Q: What does DD-r²SCAN give for Nb on Hf's site next to a vacancy of O in monoclinic HfO2 in P21/c (on the O site with 3 Hf neighbours at a mean 2.08 Å, net spin 0 μB at charge +3 and 1 μB at charge +2) (remark: the pair isn't bound at some charges; the host also self-traps holes; such values missed their lab check)?
A: The vertical photoluminescence energy for hole capture at charge +2 is 2.31 eV and the vertical photoionization energy for hole emission from charge state +3 is 4.60 eV.